r²SCAN ΔSCF on r²SCAN+rVV10 geometries run on pristine TiN (100) facet, C atom (bonded to 2 H, N and C; C-N 1.45 Å, C-C 1.53 Å) of intact adsorbed Hf(NEtMe)4, 0.56 nm⁻² coverage (remark: its lab check passed, but had no case like this; the hole is probably overscreened in this small cell; a charge-transfer final state, so the main line may lie higher) finished: C 1s binding energy (referenced to the Fermi level, calibrated to one measured line) = 287.02 eV
r2SCAN meta-GGA run on MoSi₂ (molybdenum silicide) in #139, vacancy-assisted osmium migration, occupying the Mo lattice site, associated with a missing Mo atom (remark: not checked against measurements; an upper bound; activation energies built on it missed their lab check) finished: migration barrier within the (001) plane = 6.37 eV, upper bound on the migration barrier for three-dimensional diffusion = 8.57 eV, energy of the highest solute–vacancy exchange transition state above the lowest-energy solute–vacancy pair = 5.67 eV